PBEsol with a finer k-mesh on r²SCAN+rVV10 geometries predicts that (001)-oriented polar orthorhombic Hf₀.₅Zr₀.₅O₂ (space group Pca2_1) between short-circuited (110)-oriented tungsten electrodes (8 cation planes thick, ordered alloy, bcc W strained to fit the film, abrupt single-domain model, polarization counted from cubic fluorite, with Nb in place of all the outermost cations and 1/2 O added for each outermost cation at its top interface, polarized away from the top interface) (remark: the same calculation in HSE06 missed its lab check) has an electron Schottky barrier height with polarization pointing away from the interface of 1.48 eV, an n-type SBH (polarization into the interface) of 1.65 eV, a φ_Bp at the interface where P points from the electrode into the film of 2.58 eV and a hole barrier Φ_h at the interface with positive bound polarization charge of 2.41 eV.

LDA on r²SCAN+rVV10 geometries gives a shorted SrRuO₃(001)/BaTiO₃(001)/SrRuO₃(001) MFM stack (tetragonal P4mm ferroelectric, RuO₂ electrode termination) (17 cation planes thick, ending in BaO, cubic perovskite SrRuO3 strained to fit the film, abrupt single-domain model, with La in place of all the outermost cations at its top interface, polarized away from the top interface) (remark: the same calculation in HSE06 missed its lab check; sensitive to spin; a band edge is near the Fermi level in r2SCAN+rVV10, so carriers may spill into the film) an electron Schottky barrier height with polarization pointing away from the interface of 0.17 eV, an n-type SBH (polarization into the interface) of -0.07 eV, a φ_Bp at the interface where P points from the electrode into the film of 1.61 eV and a hole barrier Φ_h at the interface with positive bound polarization charge of 1.84 eV.

RPBE on r²SCAN+rVV10 geometries predicts that (001)-oriented polar orthorhombic Hf₀.₅Zr₀.₅O₂ (space group Pca2_1) between short-circuited (110)-oriented molybdenum electrodes (8 cation planes thick, ordered alloy, bcc Mo strained to fit the film, abrupt single-domain model, polarization counted from cubic fluorite, with Ti in place of all the outermost cations at its top interface, polarized toward the top interface) (remark: the same calculation in HSE06 missed its lab check) has an electron Schottky barrier height with polarization pointing away from the interface of 1.57 eV, an n-type SBH (polarization into the interface) of 1.79 eV, a φ_Bp at the interface where P points from the electrode into the film of 2.60 eV and a hole barrier Φ_h at the interface with positive bound polarization charge of 2.38 eV.